Computed values

rev-vdW-DF2 predicts that monoclinic CrRu2 (C2/m) (+2.4% biaxial strain in the (001) plane, other dimensions held) has a calculated bandgap of 0.0 eV. PBEsol+SOC gives trigonal FeSb2O6 (P-31m) a net magnetic moment μ of 0.5 Bohr magnetons per atom. PET-OMat-S (machine-learned potential) predicts that V4TiC5 (R-3m) has an arithmetic mean of the Voigt and Reuss shear moduli of 201.1 GPa, an E_VRH of 489.6 GPa, an elastic tensor component C11 of 547.7 GPa, an elastic tensor component C12 of 150.7 GPa, an elastic tensor component C13 of 166.6 GPa and an elastic tensor component C33 of 531.9 GPa. r2SCAN predicts that monoclinic WNi3 (P21/m) has a crystallographic density Dx of 12.87 g cm⁻³, an average nearest-neighbor distance of 2.502 Å, an a-axis length of 4.428 Å, a unit-cell edge length b of 5.013 Å, a unit-cell edge length c of 8.507 Å and a β angle of the conventional unit cell of 100.5 °. HISS gives rhombohedral Pb2CdSnSe4 (R-3m) a volume per atom of 27 Å³ per atom. r2SCAN gives rhombohedral NiMoH6 (R-3m) a crystallographic density Dx of 5.854 g cm⁻³, an average nearest-neighbor distance of 1.624 Å, an a-axis length of 3.594 Å, a unit-cell edge length c of 12.22 Å and a mean distance d_avg of the 2 nearest atoms from the H site of 1.613 Å. HSE06 predicts that trigonal KNa2Cl3 (P-3m1) has a formation enthalpy of -2.0 eV atom⁻¹. r2SCAN gives hexagonal CrAs2 (P63/mmc) an elastic tensor component C44 of 63.14 GPa, a Hill-averaged Poisson ratio of 0.303, a longitudinal sound velocity vl (polycrystalline) of 5.151 km/s, a shear sound speed (polycrystalline) of 2.740 km/s and a Debye characteristic temperature from elastic data of 353.2 K. HSE06 gives trigonal Sr2MgH6 (P-3m1) (+1% uniaxial strain along [11-20]) a mean transverse strain ε_trans of -0.165 %. r2SCAN predicts that rhombohedral CsKInBi (R3m) has a reciprocal of the direction-averaged inverse hole effective mass of 0.647 m_e, an arithmetic mean of the Voigt and Reuss shear moduli of 4.93 GPa, an E_VRH of 12.78 GPa, an elastic tensor component C11 of 14.94 GPa and an elastic tensor component C12 of 9.89 GPa. PBEsol gives tetragonal Cu4Zn5 (I4/mmm) (+2% biaxial strain in the (001) plane) (remark: doubtful) a strain-induced change in total energy of 1.836 meV atom⁻¹. PBEsol+DMFT gives orthorhombic TiCo2PtAl2 (Amm2) (on the lattice of TiCo2NiAl2) a calculated bandgap of 0.0 eV.